Computed values

When CsH5P2O8 in P-1 (-1.5% biaxial strain in the (100) plane) is calculated with PBEsol, the elastic strain energy is 0.831 meV/atom and the mean in-plane stress σ<sub>∥</sub> (positive = tensile) is -0.416 GPa.
We ran rVV10 on Ru2CoPt4Cu in P4/mmm (-1.5% biaxial strain in the (001) plane, other dimensions held) and found that its elastic strain energy is 10.49 meV/atom and its mean in-plane stress σ<sub>∥</sub> (positive = tensile) is -8.060 GPa.
When NiVBaP<sub>2</sub> in I-4m2 (+2% biaxial strain in the (001) plane, other dimensions held) is calculated with PBEsol, the elastic strain energy is 9.033 meV/atom and the mean in-plane stress σ<sub>∥</sub> (positive = tensile) is 3.848 GPa.
We ran PBEsol on galena (PbS) (+1% biaxial strain in the (110) plane) and found that its elastic strain energy is 1.746 meV/atom and its mean in-plane stress σ<sub>∥</sub> (positive = tensile) is 1.091 GPa.